## NbWSi (Pnma)
DFT-r2SCAN results
formation energy: -0.44 eV per atom

## Rb<sub>2</sub>PaW<sub>3</sub>O<sub>12</sub> (R-3m)
DFT-r2SCAN results
formation energy: -2.61 eV per atom

## Cs<sub>3</sub>WS<sub>4</sub> (Pnma)
r²SCAN+rVV10 results
formation energy: -1.22 eV per atom

## Sr<sub>2</sub>EuPtO<sub>6</sub> (P2<sub>1</sub>/c)
DFT-r2SCAN results
formation energy: -2.29 eV per atom